First-principles data

rev-vdW-DF2 run on the reaction RuH(PF3)* → Ru(PF3)* + H* on Al-terminated RuAl(100) finished: Ru–H distance in the transition state, breaking bond = 2.35 Å, abs(ν_imag) at the TS, rigid slab = 88 1/cm, net Bader charge of the adsorbate at the transition state = -2.24 e, ZPE correction to the forward barrier = -0.04 eV